Simulation summary

SrIF (R-3m, no. 166) | rev-vdW-DF2 | ΔHf: -2.84 eV atom⁻¹